Task: estimate the transition-state theory on r²SCAN+rVV10 result for the reaction Hf(OiPr)4 → Hf(OiPr)3* + OiPr* (Hf(OiPr)4 = tetraisopropoxohafnium) at a full inhibitor layer of butanethiol (bound by BuSH → C4H9S* + ½ H2; 5.7 per nm²) on bare Ru(0001) (1.57 nm² cell, gas at 10 Pa) (remark: not checked against measurements; a surface atom is drawn up, over an unknown barrier; from a constrained structure, not a true saddle; its electronic state is in doubt; with estimated vibrations).
Answer: log10(A / s⁻¹) for the reaction from the adsorbed state at 250 °C 10.7 and log10[k(250 °C)/s⁻¹] for the adsorbed precursor state reacting -66.2

Q: What does transition-state theory on r²SCAN+rVV10 give for the reaction O-[C4H12NSi]* + Hf(NMe2)4 → O-Hf(NMe2)3* + [C4H12NSi]NMe2 (Hf(NMe2)4 = tetrakis(dimethylamido)hafnium) at a full inhibitor layer of bis(dimethylamino)dimethylsilane (bound by SiMe2(NMe2)2 + H* → SiC4H12N* + C2H7N; 2.1 per nm²), less one molecule per cell, on amorphous SiO2 with 4.1 OH/nm² (1.45 nm² supercell, gas pressure 10 Pa) (remark: not checked against measurements; one patch of a glass that a learned potential made; the reference layer relaxed to a lower form; the slab has a lower form; with estimated vibrations)?
A: The log10(A / s⁻¹) for the reaction from the adsorbed state at 250 °C is 9.9 and the log10[k(250 °C)/s⁻¹] for the adsorbed precursor state reacting is -4.4.

Task: estimate the transition-state theory on r²SCAN+rVV10 result for the reaction [C2H5O]* + Hf(NEtMe)4 → NEtMe* + [C2H5O]Hf(NEtMe)3 (Hf(NEtMe)4 = tetrakis(ethylmethylamido)hafnium) at a full inhibitor layer of ethanol (bound by EtOH → C2H5O* + ½ H2; 6.7 per nm²), less one molecule per cell, on clean W(110) surface (1.48 nm² supercell, gas pressure 10 Pa) (remark: not checked against measurements; an inhibitor lifts off the surface, over an unknown barrier; from a constrained structure, not a true saddle; the reference layer relaxed to a lower form; with estimated vibrations).
Answer: log10(A / s⁻¹) for the reaction from the adsorbed state at 250 °C 9.4 and log10[k(250 °C)/s⁻¹] for the adsorbed precursor state reacting -21.0